Within ωB97X-D3(BJ), gaseous VO(OEt)3⁺ (doublet, cation of: triethoxooxovanadium) is found to have a zero-point energy of 5.810 eV.
The reaction InCl3(g) → InCl2* + Cl* (dissociative adsorption; the two halves go to neighbouring atoms of two dimers in one row) at whichever two nearby dimer atoms give the lowest path (bare Ge and bare Ge) on clean germanium (001) surface with a 2×1 reconstruction (2.56 nm² slab cell) was studied in r2SCAN+rVV10, where its ZPE shift of the initial-state adsorption energy (before reaction) equals 0.03 eV.
Within RPBE, Mg2 cluster on Mo(110) (most stable configuration found, no reaction with the surface) (remark: the same calculation in r2SCAN+rVV10 missed its lab check) is found to have a per-atom dissociation energy of the supported cluster into isolated adatoms of 0.05 eV, a detachment energy of one atom to an isolated adatom of 0.09 eV, an E/atom above the bulk metal of -0.41 eV and a cluster binding energy per atom with respect to atoms in vacuum (> 0 if bound) of 1.74 eV.
Within HSE06, Sc on Zr's site in monoclinic ZrO2 (space group P21/c) (charge 0, spin 1/2, about C1 symmetry, nucleus: Zr with 7 O at 2.04 to 2.24 Å, 2.17 Å from the atom with the most spin) (remark: a lower, rearranged state exists; the isotropic part is numerically unsure by about 3 MHz; the isotropic part lacks core polarization) is found to have a ⁹¹Zr Fermi contact term A_iso of 11.3 MHz.
Al(C2H5)3I* on Al/Cu-terminated η2-CuAl(001), Miller indices in the b < c < a setting was studied in r2SCAN+rVV10//rev-vdW-DF2 (remark: the same calculation in rev-vdW-DF2 missed its lab check), where its formation energy (reference phases: Al(s), CH4(g), HI(g), H2(g)) equals 1.57 eV.
Within transition-state theory on RPBE with PBEsol's prefactor, a single Re atom adsorbed on Hf(0001) (remark: the same calculation in r2SCAN+rVV10 missed its lab check on barriers; the slab's magnetism may be an artefact) is found to have an adatom hop rate per path along the easy diffusion direction at 25 °C of 1e+09 s⁻¹, an adatom hop rate per path along the easy diffusion direction at 100 °C of 4.8e+09 s⁻¹, an adatom hop rate per path along the easy diffusion direction at 250 °C of 2.9e+10 s⁻¹ and an adatom hop rate per path along the easy diffusion direction at 400 °C of 7.9e+10 s⁻¹.
a 6-atom Re cluster on β-Si3N4(10-10) with 4.5 NH2 and 4.5 NH per nm² (unreacted with the surface) was studied in rev-vdW-DF2 (remark: the same calculation in r2SCAN+rVV10 missed its lab check; may include a change of the surface itself), where its flat-lying to heaped or upright conversion energy equals -4.41 eV.
Within optB88-vdW//rev-vdW-DF2, the reaction Zr(CH3O)(MeCp)(CH3)* → Zr(MeCp)(CH3)* + CH3O* on Al-terminated D023-ZrAl3(110) (remark: the same calculation in rev-vdW-DF2 missed its lab check) is found to have a forward barrier Ea,fwd, referenced to the adsorbed reactant of 0.76 eV.